When gaseous SiCl(NCO) (name: chloro(isocyanato)silicon) is calculated with ωB97M-V without VV10//ωB97X-D3(BJ), the electric dipole moment is 1.06 D.

When gaseous [InMe2(OH)]2 is calculated with PBE0-D3(BJ), the molecular dipole moment is 0.01 D, the highest occupied molecular orbital eigenvalue, ε$_{HOMO}$ is -7.07 eV, the calculated E$_{LUMO}$ − E$_{HOMO}$ is 6.39 eV, the E$_{ZPE}$ is 446.5 kJ mol⁻¹, the S⦵(298 K) is 545 J/(mol K) and the strongest infrared absorption peak, harmonic wavenumber is 413 cm-1.